When NaLi2CeSb2 [P-3m1] is calculated with r2SCAN, the mn* parallel to the (001) plane is 0.74 mₑ and the effective mass of electrons along the crystallographic c axis is 1.2 mₑ. We ran r²SCAN+rVV10 on SeS2 [C2] and found that its me* along b is 0.77 mₑ, its effective mass of electrons along the crystallographic c axis is 1.0 mₑ and its me* along a is 2.0 mₑ.